[r²SCAN+SOC] GaCuHf (P6_3/mmc, No. 194), r2SCAN structure (remark: the lattice has imaginary phonons at 295 K in one or more functionals): a-axis ρ₀λ figure of merit in the constant-mean-free-path approximation = 11.7 ×10⁻¹⁶ Ω m², c-axis ρ₀λ figure of merit in the constant-mean-free-path approximation = 9.23 ×10⁻¹⁶ Ω m², resistivity-mean free path product ρλ in the constant-λ approximation (from the orientationally averaged conductivity) = 10.7 ×10⁻¹⁶ Ω m²
[r²SCAN+SOC] Zr6CuBi2 (P-62m), r2SCAN structure: a-axis ρ₀λ figure of merit in the constant-mean-free-path approximation = 49.1 ×10⁻¹⁶ Ω m², c-axis ρ₀λ figure of merit in the constant-mean-free-path approximation = 8.86 ×10⁻¹⁶ Ω m², resistivity-mean free path product ρλ in the constant-λ approximation (from the orientationally averaged conductivity) = 19.5 ×10⁻¹⁶ Ω m²
[LAK] A15 Mo3Si (remark: not checked against measurements): ρλ at constant λ = 9.52 ×10⁻¹⁶ Ω m²
[HSE06] AlPt5P (P4/mmm, No. 123), r2SCAN structure: a-axis ρ₀λ figure of merit in the constant-mean-free-path approximation = 57.0 ×10⁻¹⁶ Ω m², c-axis ρ₀λ figure of merit in the constant-mean-free-path approximation = 33.9 ×10⁻¹⁶ Ω m², resistivity-mean free path product ρλ in the constant-λ approximation (from the orientationally averaged conductivity) = 46.4 ×10⁻¹⁶ Ω m²
[LAK] Ni2SrP2 (I4/mmm, No. 139), r2SCAN structure: a-axis ρ₀λ figure of merit in the constant-mean-free-path approximation = 8.30 ×10⁻¹⁶ Ω m², c-axis ρ₀λ figure of merit in the constant-mean-free-path approximation = 26.9 ×10⁻¹⁶ Ω m², resistivity-mean free path product ρλ in the constant-λ approximation (from the orientationally averaged conductivity) = 10.8 ×10⁻¹⁶ Ω m²
[r²SCAN+SOC] RuZr5Sb3 (P6_3/mcm, No. 193), r2SCAN structure: a-axis ρ₀λ figure of merit in the constant-mean-free-path approximation = 27.7 ×10⁻¹⁶ Ω m², c-axis ρ₀λ figure of merit in the constant-mean-free-path approximation = 14.1 ×10⁻¹⁶ Ω m², resistivity-mean free path product ρλ in the constant-λ approximation (from the orientationally averaged conductivity) = 21.0 ×10⁻¹⁶ Ω m²
[LAK] rock-salt HfN, r2SCAN structure: ρλ at constant λ = 6.62 ×10⁻¹⁶ Ω m²
[HSE06] Heusler SnPt2Sc, r2SCAN structure (remark: the lattice has imaginary phonons at 295 K in one or more functionals): ρλ at constant λ = 11.1 ×10⁻¹⁶ Ω m²
[LAK] Sn2ZnLu (P4/nmm, No. 129), r2SCAN structure: a-axis ρ₀λ figure of merit in the constant-mean-free-path approximation = 12.6 ×10⁻¹⁶ Ω m², c-axis ρ₀λ figure of merit in the constant-mean-free-path approximation = 20.2 ×10⁻¹⁶ Ω m², resistivity-mean free path product ρλ in the constant-λ approximation (from the orientationally averaged conductivity) = 14.4 ×10⁻¹⁶ Ω m²
[HSE06] Pd2Nb (Immm, No. 71) (remark: not checked against measurements): a-axis ρ₀λ figure of merit in the constant-mean-free-path approximation = 6.38 ×10⁻¹⁶ Ω m², ρλ along the b axis at constant λ = 8.31 ×10⁻¹⁶ Ω m², c-axis ρ₀λ figure of merit in the constant-mean-free-path approximation = 15.4 ×10⁻¹⁶ Ω m², direction-averaged ρ₀λ product (constant mean free path approximation) = 8.77 ×10⁻¹⁶ Ω m²
[LAK] Li2RhAl (F-43m) (remark: not checked against measurements): ρλ at constant λ = 9.50 ×10⁻¹⁶ Ω m²
[r²SCAN+SOC] RhZrP (Pnma, No. 62), r2SCAN structure, axes b < a < c (remark: its Fermi surface is small, so slight doping could change this greatly): a-axis ρ₀λ figure of merit in the constant-mean-free-path approximation = 177 ×10⁻¹⁶ Ω m², ρλ along the b axis at constant λ = 171 ×10⁻¹⁶ Ω m², c-axis ρ₀λ figure of merit in the constant-mean-free-path approximation = 162 ×10⁻¹⁶ Ω m², resistivity-mean free path product ρλ in the constant-λ approximation (from the orientationally averaged conductivity) = 170 ×10⁻¹⁶ Ω m²
[r²SCAN+SOC] Pd2Y3Si3 (Cmcm, No. 63), r2SCAN structure, axes a < b < c: a-axis ρ₀λ figure of merit in the constant-mean-free-path approximation = 25.0 ×10⁻¹⁶ Ω m², ρλ along the b axis at constant λ = 25.0 ×10⁻¹⁶ Ω m², c-axis ρ₀λ figure of merit in the constant-mean-free-path approximation = 86.6 ×10⁻¹⁶ Ω m², resistivity-mean free path product ρλ in the constant-λ approximation (from the orientationally averaged conductivity) = 32.8 ×10⁻¹⁶ Ω m²
[r2SCAN] Ir7Sc4Si6 (Im-3m, No. 229), r2SCAN structure: ρλ at constant λ = 24.3 ×10⁻¹⁶ Ω m²
[PBEsol] FeB-type HfSi (remark: not checked against measurements): a-axis ρ₀λ figure of merit in the constant-mean-free-path approximation = 31.2 ×10⁻¹⁶ Ω m², ρλ along the b axis at constant λ = 28.9 ×10⁻¹⁶ Ω m², c-axis ρ₀λ figure of merit in the constant-mean-free-path approximation = 31.7 ×10⁻¹⁶ Ω m², direction-averaged ρ₀λ product (constant mean free path approximation) = 30.6 ×10⁻¹⁶ Ω m²
[PBEsol] Lu3Pd4 (R-3), r2SCAN structure: a-axis ρ₀λ figure of merit in the constant-mean-free-path approximation = 22.4 ×10⁻¹⁶ Ω m², c-axis ρ₀λ figure of merit in the constant-mean-free-path approximation = 22.1 ×10⁻¹⁶ Ω m², resistivity-mean free path product ρλ in the constant-λ approximation (from the orientationally averaged conductivity) = 22.3 ×10⁻¹⁶ Ω m²
[r2SCAN] antifluorite Ir2P, r2SCAN structure (remark: the lattice has imaginary phonons at 295 K in one or more functionals): ρλ at constant λ = 9.19 ×10⁻¹⁶ Ω m²
[r²SCAN+SOC] Nb3Bi2S6 (P6_3/mcm, No. 193), r2SCAN structure: a-axis ρ₀λ figure of merit in the constant-mean-free-path approximation = 33.8 ×10⁻¹⁶ Ω m², c-axis ρ₀λ figure of merit in the constant-mean-free-path approximation = 60.1 ×10⁻¹⁶ Ω m², resistivity-mean free path product ρλ in the constant-λ approximation (from the orientationally averaged conductivity) = 39.6 ×10⁻¹⁶ Ω m²
[LAK] Pd2BaP2 (P4/mmm, No. 123), r2SCAN structure: a-axis ρ₀λ figure of merit in the constant-mean-free-path approximation = 18.5 ×10⁻¹⁶ Ω m², c-axis ρ₀λ figure of merit in the constant-mean-free-path approximation = 39.2 ×10⁻¹⁶ Ω m², resistivity-mean free path product ρλ in the constant-λ approximation (from the orientationally averaged conductivity) = 22.4 ×10⁻¹⁶ Ω m²
[HSE06] thiospinel Zr2CuS4, r2SCAN structure: ρλ at constant λ = 22.4 ×10⁻¹⁶ Ω m²
[HSE06] Au2Lu5Te2 (Cmce, No. 64), r2SCAN structure, axes b < c < a (remark: without dispersion, so weakly bound layers or chains may lie too far apart): a-axis ρ₀λ figure of merit in the constant-mean-free-path approximation = 105 ×10⁻¹⁶ Ω m², ρλ along the b axis at constant λ = 32.6 ×10⁻¹⁶ Ω m², c-axis ρ₀λ figure of merit in the constant-mean-free-path approximation = 27.1 ×10⁻¹⁶ Ω m², resistivity-mean free path product ρλ in the constant-λ approximation (from the orientationally averaged conductivity) = 38.9 ×10⁻¹⁶ Ω m²
[r²SCAN+SOC] C54 TiGe2, with a the shortest axis and c the longest (remark: not checked against measurements): a-axis ρ₀λ figure of merit in the constant-mean-free-path approximation = 12.8 ×10⁻¹⁶ Ω m², ρλ along the b axis at constant λ = 14.9 ×10⁻¹⁶ Ω m², c-axis ρ₀λ figure of merit in the constant-mean-free-path approximation = 15.4 ×10⁻¹⁶ Ω m², direction-averaged ρ₀λ product (constant mean free path approximation) = 14.3 ×10⁻¹⁶ Ω m²
[HSE06] half-Heusler NiMgSb, r2SCAN structure: ρλ at constant λ = 10.4 ×10⁻¹⁶ Ω m²
[HSE06] Rh2YSi (P6_3/mmc, No. 194), r2SCAN structure: a-axis ρ₀λ figure of merit in the constant-mean-free-path approximation = 71.0 ×10⁻¹⁶ Ω m², c-axis ρ₀λ figure of merit in the constant-mean-free-path approximation = 12.3 ×10⁻¹⁶ Ω m², resistivity-mean free path product ρλ in the constant-λ approximation (from the orientationally averaged conductivity) = 27.4 ×10⁻¹⁶ Ω m²
[r²SCAN+SOC] C15 Pd2Ca (Fd-3m, No. 227), r2SCAN structure: ρλ at constant λ = 16.1 ×10⁻¹⁶ Ω m²
[PBEsol] Zn7Ru9Sb8 (Fm-3m, No. 225), r2SCAN structure: ρλ at constant λ = 37.1 ×10⁻¹⁶ Ω m²
[r2SCAN] BaPdSb2 (Cmcm), r2SCAN structure, axes a < c < b (remark: without dispersion, so weakly bound layers or chains may lie too far apart): a-axis ρ₀λ figure of merit in the constant-mean-free-path approximation = 25.1 ×10⁻¹⁶ Ω m², ρλ along the b axis at constant λ = 69.7 ×10⁻¹⁶ Ω m², c-axis ρ₀λ figure of merit in the constant-mean-free-path approximation = 19.4 ×10⁻¹⁶ Ω m², resistivity-mean free path product ρλ in the constant-λ approximation (from the orientationally averaged conductivity) = 28.4 ×10⁻¹⁶ Ω m²
[PBEsol] LaIrGe (I41md), r2SCAN structure: a-axis ρ₀λ figure of merit in the constant-mean-free-path approximation = 30.9 ×10⁻¹⁶ Ω m², c-axis ρ₀λ figure of merit in the constant-mean-free-path approximation = 42.7 ×10⁻¹⁶ Ω m², resistivity-mean free path product ρλ in the constant-λ approximation (from the orientationally averaged conductivity) = 34.1 ×10⁻¹⁶ Ω m²
[r2SCAN] Mg2Ir5GaB2 (P4/mbm), r2SCAN structure: a-axis ρ₀λ figure of merit in the constant-mean-free-path approximation = 21.2 ×10⁻¹⁶ Ω m², c-axis ρ₀λ figure of merit in the constant-mean-free-path approximation = 11.2 ×10⁻¹⁶ Ω m², resistivity-mean free path product ρλ in the constant-λ approximation (from the orientationally averaged conductivity) = 16.4 ×10⁻¹⁶ Ω m²
[TASK] Re2C (P6_3/mmc, No. 194) (remark: not checked against measurements): a-axis ρ₀λ figure of merit in the constant-mean-free-path approximation = 16.1 ×10⁻¹⁶ Ω m², c-axis ρ₀λ figure of merit in the constant-mean-free-path approximation = 6.72 ×10⁻¹⁶ Ω m², direction-averaged ρ₀λ product (constant mean free path approximation) = 11.0 ×10⁻¹⁶ Ω m²
[HSE06] Heusler GaVNi2, r2SCAN structure (remark: the lattice has imaginary phonons at 295 K in one or more functionals): ρλ at constant λ = 11.5 ×10⁻¹⁶ Ω m²
[LAK] LuRhGe (Pnma), r2SCAN structure, axes b < a < c: a-axis ρ₀λ figure of merit in the constant-mean-free-path approximation = 32.6 ×10⁻¹⁶ Ω m², ρλ along the b axis at constant λ = 18.1 ×10⁻¹⁶ Ω m², c-axis ρ₀λ figure of merit in the constant-mean-free-path approximation = 27.6 ×10⁻¹⁶ Ω m², resistivity-mean free path product ρλ in the constant-λ approximation (from the orientationally averaged conductivity) = 24.6 ×10⁻¹⁶ Ω m²